When Sn2 Ti5 Zn1 [No. 139] (with the lattice vectors of Ti5ZnGa2) is calculated with GGA-PBEsol, the D(E) averaged from about 0.2 eV below to about 0.2 eV above E_F is 0.887 states/eV per atom.
We ran r²SCAN on Pd2Ge3 [P63/mmc] and found that its D(E) averaged from about 0.2 eV below to about 0.2 eV above E_F is 0.333 states/eV per atom.
We ran r²SCAN on La2SbO2 [I4/mmm] (on the lattice of Y2SbO2) and found that its D(E) averaged from about 0.2 eV below to about 0.2 eV above E_F is 0.154 states/eV per atom.
When LuMg2La [Fm-3m] is calculated with BLYP+U+SOC, the D(E) averaged from about 0.2 eV below to about 0.2 eV above E_F is 1.079 states/eV per atom.